First-principles data

Crystal, Symmetry, System, Functional, Computed smallest direct gap [eV], Hole mass (harmonic mean over directions) [m_e]
WSTe, R3m, "sheet, 2 layers", HISS, 2.174, 0.563